* zinc-blende aluminum arsenide in F-43m, no. 216, O<sub>As</sub>–Be<sub>Al</sub>: hybrid DFT (HSE06) spin magnetic moment in the 0 charge state 0 μB
* orthorhombic hafnium oxide (HfO<sub>2</sub>) in Pca2<sub>1</sub>, no. 29, Ta<sub>Hf</sub>–Mg<sub>Hf</sub>: hybrid DFT (HSE06) spin magnetic moment in the -1 charge state 0 μB, spin magnetic moment in the -2 charge state 1 μB
* monoclinic HZO (HfZrO<sub>4</sub>) in Pc, no. 7, W<sub>Hf</sub>–Sr<sub>Hf</sub>, an ordered alloy: hybrid DFT (HSE06) (remark: some electrons of Sr_Hf–W_Hf(-6) may be the host's own; Sr_Hf–W_Hf(-6) may not be converged) spin magnetic moment in the -6 charge state 0 μB
* monoclinic gallium oxide, Zr<sub>Ga</sub>–C<sub>O</sub>: hybrid DFT (HSE06) (remark: C_O–Zr_Ga(+4) has rearranged away from the named sites; C_O–Zr_Ga(+4) may not be converged) spin magnetic moment in the +4 charge state 1 μB